First-principles data

4H-SiC, scandium on the carbon site, on the 2b site with 4 Si neighbours at a mean 1.88 Å by HSE → distance from the Sc atom to its nearest neighbour, Si (charge 0) 2.21 Å, displacement of the Sc atom from the lattice site (charge 0) 1.45 Å, distance from the Sc atom to its nearest neighbour, C (charge -1) 2.28 Å, displacement of the Sc atom from the lattice site (charge -1) 1.38 Å